Simulation summary

crystal; symmetry; theory; remark; result
SrAg2ScF8; P-1, no. 2; r²SCAN shifted to the HSE06 gap; -; "calculated optical absorption onset relative to Eg 0.06 eV; direct-transition absorption onset at α = 10 × 10⁴ cm⁻¹ 0.70 eV; direct absorption coefficient at 589 nm 0.47 per μm; maximum theoretical PV efficiency for a 0.5-micrometer-thick absorber (direct absorption only) 15.4 %"
BaTlBi; P3m1, no. 156; r²SCAN+rVV10 shifted to the HSE06 gap; -; "calculated optical absorption onset relative to Eg 0.24 eV; direct-transition absorption onset at α = 10 × 10⁴ cm⁻¹ 1.05 eV; direct absorption coefficient at 589 nm 46 per μm; maximum theoretical PV efficiency for a 0.5-micrometer-thick absorber (direct absorption only) 21.8 %"
CsCeF6; P42/m, no. 84; r²SCAN shifted to the HSE06 gap; -; "calculated optical absorption onset relative to Eg 0.05 eV; direct-transition absorption onset at α = 10 × 10⁴ cm⁻¹ 3.41 eV; direct absorption coefficient at 589 nm 0.00 per μm; maximum theoretical PV efficiency for a 0.5-micrometer-thick absorber (direct absorption only) 7.0 %"
NdZnSbO; P4/nmm, no. 129; r²SCAN shifted to the HSE06 gap; 4f levels left out; "calculated optical absorption onset relative to Eg 1.79 eV; direct-transition absorption onset at α = 10 × 10⁴ cm⁻¹ 2.74 eV; direct absorption coefficient at 589 nm 0.21 per μm; maximum theoretical PV efficiency for a 0.5-micrometer-thick absorber (direct absorption only) 3.9 %"
CaWN3; C2/m, no. 12; r²SCAN shifted to the HSE06 gap; -; "calculated optical absorption onset relative to Eg 0.10 eV; direct-transition absorption onset at α = 10 × 10⁴ cm⁻¹ 2.83 eV; maximum theoretical PV efficiency for a 0.5-micrometer-thick absorber (direct absorption only) 27.4 %"
Sr2LaInTe4; P2/m, no. 10; r²SCAN+rVV10 shifted to the HSE06 gap; -; "calculated optical absorption onset relative to Eg 1.46 eV; direct-transition absorption onset at α = 10 × 10⁴ cm⁻¹ 2.17 eV; direct absorption coefficient at 589 nm 7.4 per μm; maximum theoretical PV efficiency for a 0.5-micrometer-thick absorber (direct absorption only) 3.2 %"
W2MoSe4S2; P3m1, no. 156; r²SCAN+rVV10 shifted to the HSE06 gap; -; "calculated optical absorption onset relative to Eg 0.76 eV; direct-transition absorption onset at α = 10 × 10⁴ cm⁻¹ 2.16 eV; direct absorption coefficient at 589 nm 8.7 per μm; maximum theoretical PV efficiency for a 0.5-micrometer-thick absorber (direct absorption only) 13.7 %"
TeSe3O; P1, no. 1; r²SCAN+rVV10 shifted to the HSE06 gap; -; "calculated optical absorption onset relative to Eg 0.27 eV; direct-transition absorption onset at α = 10 × 10⁴ cm⁻¹ 2.20 eV; direct absorption coefficient at 589 nm 0.00 per μm; maximum theoretical PV efficiency for a 0.5-micrometer-thick absorber (direct absorption only) 17.1 %"